Calculated properties

crystal & space group & system & method & remark & result \\
\hline
Pt3IrO8 & P63mc & - & DFT-r2SCAN & - & size of the spin moment per iridium atom with spin-orbit interaction included 0.25 μB \\
PdAu$_2$Ga$_8$ & #12 & - & DFT-r2SCAN & - & Au NQCC (absolute value) 84.0 MHz; maximum gold nuclear quadrupole resonance (NQR) frequency 48.4 MHz \\
ordered AgIn$_{0.5}$Ga$_{0.5}$TeSe & #5 & - & r2SCAN+rVV10 & - & √⟨u_a²⟩ of Ga at 298 K 0.126 Å; Ga rms displacement from equilibrium along b, ⟨u_b²⟩^(1/2), at 298 K 0.121 Å; rms thermal displacement of Ga atoms parallel to c at 298 K 0.128 Å; √⟨u_a²⟩ of Te at 298 K 0.132 Å; Te rms displacement from equilibrium along b, ⟨u_b²⟩^(1/2), at 298 K 0.140 Å; rms thermal displacement of Te atoms parallel to c at 298 K 0.127 Å \\
amorphous Si26Te74 & - & - & r2SCAN with HSE06's shift & a learned potential made the glass; this method failed a lab check: Tauc gap, between like materials & calculated Tauc-plot optical bandgap 0.955 eV \\
TbIrGe$_2$ & #71 & - & DFT-r2SCAN & - & principal component of the electric field gradient at the iridium site -15.5 ×10²¹ V/m²; Ir-site field-gradient asymmetry parameter 0.76; Ir NQCC (absolute value) 306 MHz; maximum iridium nuclear quadrupole resonance (NQR) frequency 167 MHz \\
CoRu$_3$Al$_4$ & #139 & - & r2SCAN with spin–orbit coupling & - & m$_{orb}$(Co) for M ∥ a 0.034 μB; orbital contribution to the Co magnetic moment with spins oriented along [0 1 0.05] 0.034 μB \\
2H-MoTe$_2$ & #194 & Te on the Mo site, in the growth that favours it most & r2SCAN+rVV10 with HSE06 band edges & - & formation energy at the VBM for charge state +1 2.65 eV; formation energy at the VBM for charge state 0 2.95 eV; formation energy at the VBM for charge state -1 3.59 eV; formation energy at the VBM for charge state -2 4.77 eV \\
LiBaGe$_2$ & #62 & valence-band holes & HSE06 with spin–orbit coupling & - & S at carrier concentration 1e+20 cm⁻³ and T = 300 K 1 uV/K \\
Fm$\bar{3}$m PbS (100) deposited on P2$_1$/c XeF$_3$ (11$\bar{1}$) & - & - & r2SCAN+rVV10 with HSE06 band edges & this method missed its lab check & electron barrier from XeF$_3$ into PbS -0.37 eV \\
La$_8$RuIr$_2$Pt & #10 & - & DFT-r2SCAN & - & principal component of the electric field gradient at the iridium site -15.3 ×10²¹ V/m²; Ir-site field-gradient asymmetry parameter 0.85 \\
CaAl$_2$SiO$_6$ & #9 & N substituting for O, site 4a at 0.4 0.09 0.63, in the growth that favours it most & r2SCAN with HSE06 band edges & - & formation energy at the VBM for charge state +2 -0.29 eV \\
YCo$_3$H$_2$ & #166 & - & DFT-r2SCAN & - & elastic shear modulus 36.4 GPa; universal anisotropy 2.0 \\
Ti$_5$TaCo$_4$ & #123 & - & r2SCAN with spin–orbit coupling & - & m$_{orb}$(Ta) for M ∥ c -0.007 μB \\
Dy$_3$Co$_{11}$B$_4$ & #191 & - & DFT-r2SCAN & - & density of states at the Fermi energy 0.47 per eV per atom \\
I4/mcm TlInSe2(110) on I41/amd ZrSiO4(100) & - & - & r2SCAN+rVV10 with HSE06 band edges & this method missed its lab check & electron barrier from ZrSiO$_4$ into TlInSe$_2$ -1.11 eV \\
Rb$_2$KPdO$_2$ & #58 & - & r2SCAN+rVV10 & - & average Bader volume per Rb atom 26.7 Å^3; average Bader volume per K atom 21.2 Å^3; average Bader volume per Pd atom 31.3 Å^3; average Bader volume per O atom 16.9 Å^3 \\